DFT results

| Formula | System | Functional | Remark | Smallest bond length d(Hf–O) [angstrom] | Length of the longest hafnium–oxygen bond [angstrom] | Hf–H bond length [angstrom] |
|---|---|---|---|---|---|---|
| hydroxylated monoclinic HfO2(-111), with 2.3 terminal OH and 2.3 bridging OH per nm² | surface Hf atom (bonded to 6 O and H; 1.6 Å below the adsorbate-free surface's top heavy atom) beside the adsorbed product of the step O-Hf(NMe2)3* → O-HfH(NMe2)2* + MeN=CH2 (earlier: Hf(NMe2)4 binds at O-H and loses NMe2 as HNMe2), coverage 0.76 per nm² | r2SCAN+rVV10 | the product may have lower forms | 2.02 | 2.20 | 2.05 |